## YSc2In3N6 [C2/m], +1.5% biaxial strain in the (010) plane
HSE03 results
calculated Eg: 2.58 eV

## AlGa2Sb3 [P3m1]
DFT-LDA results
conduction-band effective mass: 0.03 m_0

## ordered In1.5Al0.5O3 [R3], biaxially strained by -3.6% in the (0001) plane
GGA-PBEsol results
V/N: 11.1 Å³ per atom

## chalcopyrite CuGaSe2 [I-42d]
GGA-PBE results
calculated Eg: 0.31 eV
experimental value: band gap 1.73 eV (chalcopyrite, low temperature)

## V3Sb2 [R-3m], +2% biaxial strain in the (0001) plane, other dimensions held
GGA-PBEsol results
near-Fermi-level density of states (DOS, window half-width ≈ 0.2 eV): 0.868 states/eV per atom

## Zr2TaCo2Si3 [Cmc21]
GGA-PBEsol results
V/N: 14.6 Å³ per atom

## CuAsF4 [Cmmm]
GGA-PBEsol results
V/N: 13.4 Å³ per atom

## SnZnN2 [P-4m2]
r2SCAN+D3(BJ) results
remark: doubtful: it includes the strain energy of another functional's geometry
ΔHf: -0.12 eV atom⁻¹

## PtMn2In6O8 [Fm-3m]
PBE+U results
ΔHf: -1.64 eV atom⁻¹

## CoCuSr2O6 [P4/mmm]
GGA-PBE results
net magnetic moment μ: 0.31 μB/atom

## ordered MnSn1.5Ge0.5 [I4_1/amd]
GGA-PBE results
maximum atom-resolved spin moment: 3.580 μB

## PbBr2, sheet
GGA-PBEsol results
remark: doubtful
harmonic mean of the directional hole effective masses: 2.400 m_0